Computed values

formula; symmetry; functional; net magnetic moment μ [μB/atom]
rhombohedral TaSeS; R3m; r2SCAN+rVV10; 0.23
monoclinic Ni4O9P2; P21/c; r2SCAN+U; 0.27
VPt8Ga2; C2/m; r²SCAN; 0.00
cubic W2VTi; F-43m; r²SCAN; 0.00
tetragonal PuAuRb2O6; I4/mmm; r2SCAN+U; 0.00
tetragonal ordered Sr0.5Ca0.5La7; P4/mmm; r²SCAN; 0.00
orthorhombic Cu8La6P8O3; C222; r²SCAN; 0.00
AgPd2F5; C2/m; r²SCAN; 0.00